Calculated properties

formula	symmetry	system	theory	remark	result
Ni2La2O7	Fd-3m, cubic	-	r2SCAN meta-GGA	-	C44 97.82 GPa; ν_VRH 0.303; longitudinal wave velocity of the polycrystalline aggregate 6.710 km s⁻¹; transverse elastic wave velocity in the polycrystal 3.565 km s⁻¹; Debye temperature from elastic constants 516.5 K
RhIrSi2	P21/m, monoclinic	-0.5% biaxial strain in the (010) plane	SCAN	doubtful: the average over energy may be far from the value at the Fermi level itself, and can even change the other way	DOS within ~0.2 eV of E_F 0.335 states/eV per atom
FeLi2O4	Cmcm, orthorhombic	-	DFT (PBEsol)	not the ground state	magnetic moment 0.29 Bohr magnetons per atom
Sn2CrO6	P42/mnm, tetragonal	-	DFT (PBEsol)	-	formation energy -1.78 eV per atom
Rb2TeBr2Cl2I2	C2/m, monoclinic	-	evGW0@r2SCAN	-	calculated band gap 3.60 eV
B3 MgTe	-	-1.5% uniaxial strain along [111]	TASK	-	absorption edge at α = 10 μm⁻¹ 5.482 eV; power reflection coefficient at 589 nm 12.06 %; n at 589 nm 2.064; imaginary refractive index (589 nm) 0.000; n at 193 nm 3.321; imaginary refractive index (193 nm) 2.130
MgHgS2	Cm	-	mTASK	-	hole effective mass m_h* harmonically averaged over directions 0.630 m_0
NbNiGe2	P4/nmm, tetragonal	spins ferromagnetic	OFR2	-	DOS within ~0.4 eV of E_F 0.544 states/eV per atom; spin polarization near E_F -13.99 %; maximum local spin moment 0.327 Bohr magnetons